LDA predicts that NaCu4S4 in #164 has a density of electronic states g(E) within roughly 0.4 eV on either side of the Fermi level of 0.260 states/eV per atom.